First-principles data

## In-Ga-Zn oxide (amorphous, 2:1:3 metal atomic ratio), O atom (bonded to 2 In and 2 Zn; 2.65 Å from the defect) at an O vacancy (charge +2; the missing O was bonded to 2 Ga and 2 Zn; nearest metals Ga at 2.1 Å, Zn at 2.2 Å, Zn at 2.4 Å, Ga at 2.4 Å and Zn at 3.2 Å)
HSE06 on r2SCAN geometries results
remark: such values missed their lab check; a learned potential made the glass
quadrupole coupling C_Q of ¹⁷O: 1.36 MHz

## amorphous In-Zn oxide (In:Zn = 1:2), O atom (bonded to 3 In and 1 Zn at 1.90 to 2.21 Å), defect-free, quenched sample 5
r2SCAN with semicore states results
remark: such values missed their lab check; a learned potential made the glass
quadrupole coupling C_Q of ¹⁷O: -2.40 MHz

## amorphous Ga-Zn oxide (Ga:Zn = 2:1), O atom (bonded to 2 Ga and 2 Zn; 3.65 Å from the defect) at interstitial H (charge +1; as a hydroxyl; nearest metals Ga at 2.4 Å, Ga at 2.5 Å, Zn at 2.5 Å, Ga at 2.6 Å and Ga at 3.4 Å)
HSE06 on r2SCAN geometries results
remark: such values missed their lab check; a learned potential made the glass; includes a lasting rearrangement of the glass
quadrupole coupling C_Q of ¹⁷O: 2.73 MHz

## In-Ga-Zn oxide (amorphous, 2:3:1 metal atomic ratio), O atom (bonded to 3 Ga; to 1 In and 2 Ga without the defect; 2.69 Å from the defect) at an O vacancy with one H 6.0 Å away (charge -1; as H on metal; the missing O was bonded to 1 In and 2 Ga; the metals nearest to the vacant site are In at 2.0 Å, Zn at 2.3 Å, Ga at 2.5 Å, Ga at 3.0 Å and In at 3.1 Å)
LAK on r2SCAN geometries results
remark: such values missed their lab check; a learned potential made the glass; it may ionize in a larger cell; metals trap two of the electrons, and in HSE06 such forms are almost never as stable as charge +1
quadrupole coupling C_Q of ¹⁷O: 4.16 MHz

## amorphous Ga-Zn-O with Ga:Zn = 5:1, O atom (bonded to 2 Ga and 1 Zn; 2.76 Å from the defect) at an O vacancy holding two H (charge 0; as two H on metals; the missing O was bonded to 3 Ga; nearest metals Ga at 1.7 Å, Ga at 1.9 Å, Ga at 2.0 Å, Ga at 3.2 Å and Zn at 3.2 Å)
LAK on r2SCAN geometries results
remark: such values missed their lab check; a learned potential made the glass; includes a lasting rearrangement of the glass
quadrupole coupling C_Q of ¹⁷O: 5.11 MHz

## In-Ga-Zn oxide (amorphous, 1:1:4 metal atomic ratio), O atom (bonded to 1 In, 1 Ga and 1 Zn; 3.61 Å from the defect) at an O vacancy holding one H (charge -1; as H on metal; the missing O was bonded to 1 In and 2 Zn; nearest metals Zn at 1.6 Å, Zn at 1.8 Å, In at 1.8 Å, Zn at 2.8 Å and In at 2.9 Å)
LAK on r2SCAN geometries results
remark: such values missed their lab check; a learned potential made the glass; metals trap two of the electrons, and in HSE06 such forms are almost never as stable as charge +1
quadrupole coupling C_Q of ¹⁷O: 4.34 MHz

## amorphous Ga2O3, O atom (bonded to 3 Ga at 1.85 to 1.89 Å) (the lower in coupling of 2 such), defect-free, quenched sample 8
LAK on r2SCAN geometries results
remark: such values missed their lab check; a learned potential made the glass
quadrupole coupling C_Q of ¹⁷O: 5.92 MHz

## In-Ga-Zn oxide (amorphous, 1:3:6 metal atomic ratio), O atom (neighbours Ga at 1.78 Å (which has 4 O), Zn at 1.96 Å (3 O), In at 2.12 Å (5 O); 2.52 Å from the defect) at an O vacancy with one H 2.4 Å away (charge -1; as H on metal; the missing O was bonded to 2 In, 1 Ga and 1 Zn; the metals nearest to the vacant site are In at 1.7 Å, Ga at 1.9 Å, Zn at 2.3 Å, In at 2.6 Å and Zn at 3.4 Å)
LAK on r2SCAN geometries results
remark: such values missed their lab check; a learned potential made the glass; it may ionize in a larger cell; metals trap two of the electrons, and in HSE06 such forms are almost never as stable as charge +1
quadrupole coupling C_Q of ¹⁷O: 4.61 MHz
field-gradient asymmetry η: 0.67

## amorphous In-Ga-Zn oxide (In:Ga:Zn = 5:1:6), O atom (bonded to 2 In and 2 Zn; 3.75 Å from the defect) at an O vacancy with one H 2.5 Å away (charge -1; as H on metal; the missing O was bonded to 2 In and 2 Zn; the metals nearest to the vacant site are In at 1.6 Å, In at 1.9 Å, In at 2.5 Å, Zn at 2.5 Å and Zn at 2.8 Å)
r²SCAN results
remark: such values missed their lab check; a learned potential made the glass; it may ionize in a larger cell; metals trap two of the electrons, and in HSE06 such forms are almost never as stable as charge +1; includes a lasting rearrangement of the glass
quadrupole coupling C_Q of ¹⁷O: 2.98 MHz
field-gradient asymmetry η: 0.80

## In-Ga-Zn oxide (amorphous, 3:2:1 metal atomic ratio), O atom (bonded to 3 In and 1 Zn; 3.55 Å from the defect) at an O vacancy (charge 0; the missing O was bonded to 3 In; nearest metals In at 1.7 Å, In at 2.0 Å, In at 2.3 Å, Ga at 3.0 Å and Ga at 3.5 Å)
r²SCAN results
remark: such values missed their lab check; a learned potential made the glass
quadrupole coupling C_Q of ¹⁷O: -2.62 MHz
field-gradient asymmetry η: 0.82

## In-Ga-Zn oxide (amorphous, 4:1:1 metal atomic ratio), O atom (bonded to 3 In; 2.45 Å from the defect) at an O vacancy holding one H (charge -1; as H on metal; the missing O was bonded to 3 In; nearest metals In at 1.4 Å, In at 2.2 Å, In at 2.6 Å, In at 3.6 Å and Ga at 3.8 Å)
r²SCAN results
remark: such values missed their lab check; a learned potential made the glass; metals trap two of the electrons, and in HSE06 such forms are almost never as stable as charge +1; includes a lasting rearrangement of the glass
quadrupole coupling C_Q of ¹⁷O: 3.60 MHz
field-gradient asymmetry η: 0.59

## amorphous In-Ga-O with In:Ga = 2:1, O atom (bonded to 4 In; 3.74 Å from the defect) at an O vacancy (charge +2; the missing O was bonded to 2 In and 1 Ga; nearest metals Ga at 1.9 Å, In at 2.5 Å, In at 2.8 Å, In at 3.2 Å and In at 3.6 Å)
HSE06 on r2SCAN geometries results
remark: such values missed their lab check; a learned potential made the glass; includes a lasting rearrangement of the glass
quadrupole coupling C_Q of ¹⁷O: -2.44 MHz